Computed values

When Ba3NPo in Pm-3m is calculated with r2SCAN+rVV10, from the elastic constants, the v_L (polycrystal) is 3.24 km s⁻¹, the polycrystalline transverse sound velocity is 1.88 km s⁻¹ and the θ_D from the elastic constants C_ij is 192 K.